First-principles data

r2SCAN+rVV10 gives a free-standing (101) film of 8 cation layers cut from polar orthorhombic (Pca21) ZrO2 (polar axis c, 1×2 cell, with 1 × (OH⁻ added on the positive face and H⁺ added on the negative face) per 74 Å² cell) (remark: not checked against measurements) a layer-averaged bond length for cation layer 1 (layer 1 at the positive polar face) of 2.079 Å, a layer-averaged bond length for cation layer 2 (layer 1 at the positive polar face) of 2.141 Å, a layer-averaged bond length for cation layer 3 (layer 1 at the positive polar face) of 2.146 Å, a layer-averaged bond length for cation layer 4 (layer 1 at the positive polar face) of 2.144 Å, a layer-averaged bond length for cation layer 5 (layer 1 at the positive polar face) of 2.144 Å and a layer-averaged bond length for cation layer 6 (layer 1 at the positive polar face) of 2.147 Å. r2SCAN+rVV10 gives a t-Hf<sub>0.5</sub>Zr<sub>0.5</sub>O<sub>2</sub> (112) slab in vacuum (P42/nmc, 8 cation layers) (indexed with a = 3.6 Å, b = 3.6 Å, c = 5.2 Å, alternating Hf/Zr layers, coverage of 2 H<sub>2</sub>O per 37 Å² surface cell on each side) (remark: not checked against measurements; it may have no barrier to the lower form; only metastable) a mean bond length in cation plane 1 from each surface, averaged over both sides of 2.118 Å, a mean bond length in cation plane 2 from each surface, averaged over both sides of 2.118 Å, a mean bond length in cation plane 3 from each surface, averaged over both sides of 2.184 Å and a mean bond length in cation plane 4 from each surface, averaged over both sides of 2.147 Å.